DFT (r2SCAN) gives a neutral missing S atom in Ag₂TeS in Pc, No. 7 (32-atom simulation cell) an average outward relaxation of the first-neighbor shell around the defect of -0.199 Å and a maximum displacement of a host atom from its unrelaxed position of 0.852 Å.